DFT results

SnTa$_4$C$_2$As (P$\bar{6}$m2, hexagonal), V$_{\mathrm{C}}$ (q = 0), relative to the pure elements, supercell of 32 atoms | optB88-vdW (remark: doubtful: it includes the strain energy of another functional's geometry) | formation enthalpy: 1.84 eV
WTa$_2$Se$_4$Te$_2$ (P3m1, trigonal), B$_{\mathrm{i}}$ (q = 0), relative to the pure elements, supercell of 36 atoms | r²SCAN+rVV10 (remark: doubtful: the cells may differ in a second way, such as a distortion that only some of them made, so their differences needn't come from the stated change) | formation enthalpy: 1.03 eV